With r²SCAN, we obtain for one impact of a neutral 25 eV He atom on bare W(100) (incident along the normal, on a line that passes 1.46 Å from W at the top and 1.59 Å from W at the top, slab at 0 K, at the moment of the greatest force on the projectile) (remark: not checked against measurements; one trajectory, not a mean) a potential energy (relative to the slab at rest and the projectile far away) of 21.21 eV.

Calculations on monoclinic (P21/c) ZrO2 with Y on 12.5% of the cation sites and compensating vacancies on 3.12% of the O sites, with the dopants filling adjacent cation planes in turn, normal to the polar phase's a axis (no external stress, supercell composition Zr28Y4O62) with HSE06 yield a mean static permittivity (at fixed strain) of 18.8, a mean optical permittivity of 4.36, a lowest principal static permittivity (at fixed strain) of 16.0, a middle principal static permittivity (at fixed strain) of 19.4 and a highest principal static permittivity (at fixed strain) of 20.8.

Calculations on Hf0.5Zr0.5O2 (polar orthorhombic, Pca2_1) co-doped with Al on 6.25% and Ce on 3.12% of cation sites, with charge-compensating vacancies on 1.56% of the O sublattice (σ = 0, single SQS configuration, Zr15Hf14Al2CeO63) with HSE06 yield a mean static permittivity (at fixed strain) of 24.3, a static permittivity along the long axis a (at fixed strain) of 20.2, a static permittivity along b (at fixed strain) of 25.8 and a static permittivity along the polar axis c (at fixed strain) of 27.0.

Calculations on an O atom (bonded to 1 Ga and 3 Zn; 3.56 Å from the defect) at interstitial H (charge +1; as a hydroxyl; nearest metals In at 2.7 Å, Zn at 2.8 Å, In at 2.8 Å, In at 3.1 Å and In at 3.1 Å) in amorphous InGaZnO4 (cooled at 270 K/ps) with r²SCAN (remark: not checked against measurements; a learned potential made the glass; includes a lasting rearrangement of the glass; without the cell's charged background, about 0.2 eV higher per unit of positive charge; with the core hole its sign may differ) yield an initial-state O 1s binding-energy shift (relative to its element's mean in the defect-free film) of 0.42 eV and an initial-state O 1s binding-energy shift (relative to the same atom without the defect) of 0.18 eV.